Calculated properties

r²SCAN gives a Si dangling bond (backed by two O and one Si) with P in place of the Si near the interface of SiO2 on Si0.75Ge0.25(110) strained to Si (1.4 Å deep in a-SiO<sub>2</sub>, measured from interface 1) (remark: one site in one model; shallow levels aren't counted) a stable charge across the gap of Si0.75Ge0.25 of 0.00 e.

r²SCAN predicts that a Si dangling bond (backed by two Ge and one O) with added S near the interface of HfO2/SiO2 on Si0.75Ge0.25(001) strained to Si (0.4 Å into the Si0.75Ge0.25 from interface 4, the lower (001) face of Si0.75Ge0.25 against SiO2) (remark: one site in one model; shallow levels aren't counted; a lower structure may be missing) has a stable charge across the gap of Si0.75Ge0.25 of -1 e.